Simulation summary

With transition-state theory on rev-vdW-DF2//r2SCAN+rVV10, we obtain for the reaction C4H7O2* + H2O → nPrCOOH + OH* at a full inhibitor layer of butanoic acid (bound by nPrCOOH → C4H7O2* + ½ H2; 6.3 per nm²) on bare Ru(0001) (1.57 nm² cell, gas at 10 Pa) (remark: r2SCAN+rVV10 missed its lab check on layers' densities and losses) a Arrhenius activation energy of desorption of the gaseous product (250 °C) of 0.93 eV and a log10 of the rate constant of desorption of the gaseous product in s⁻¹ (250 °C) of 11.2.
With transition-state theory on r2SCAN+rVV10, we obtain for tetrakis(ethylmethylamido)hafnium adsorbed on TiN(111), with a full layer of F in the places of the next N (0.93 nm² cell) (remark: not checked against measurements; crowded by its periodic images) a Arrhenius activation energy of molecular desorption (250 °C) of 0.88 eV, a log10 of the prefactor of molecular desorption in s⁻¹ (250 °C) of 19.4, a log10 of the rate constant of molecular desorption in s⁻¹ (150 °C) of 8.9, a log10 of the rate constant of molecular desorption in s⁻¹ (250 °C) of 11.0 and a log10 of the rate constant of molecular desorption in s⁻¹ (350 °C) of 12.3.
Calculations on HfCl4 adsorbed on a full inhibitor layer of FC6H4NH2 (bound by FC6H4NH2 → C6H5NF* + ½ H2; 2.7 per nm²) on pristine W(110) (slab cell with a surface area of 1.48 nm²) with transition-state theory on r2SCAN+rVV10 (remark: not checked against measurements; with estimated vibrations) yield a log10 of the prefactor of molecular desorption in s⁻¹ (250 °C) of 18.3.
Calculations on tetrakis(dimethylamido)hafnium adsorbed on a full inhibitor layer of 1-hexyne (bound by BuCCH + OH* → C6H9* + H2O; 5.0 per nm²) on a-HfO2 (6.7 OH/nm²) (1.19 nm² supercell, gas pressure 10 Pa) with transition-state theory on rev-vdW-DF2//r2SCAN+rVV10 (remark: not checked against measurements; one patch of a glass that a learned potential made; with estimated vibrations) yield a log10 of the equilibrium fractional coverage by the intact molecule, ignoring reactions (250 °C) of -9.5.
Calculations on the reaction Hf(MeCp)2Me(OMe) → Hf(MeCp)2(OMe)* + Me* (opening one of the surface's Si-O bonds; Hf(MeCp)2Me(OMe) = methoxo(methyl)bis(methylcyclopentadienyl)hafnium) on dried amorphous SiO2, with strained, exposed Si and 1.4 free OH per nm² (1.45 nm² cell) with optB88-vdW//r2SCAN+rVV10 (remark: not checked against measurements; one patch of a glass that a learned potential made; the slab has a lower form) yield a reaction energy (from the separated reactants to the adsorbed products, with the surface annealed) of -3.66 eV.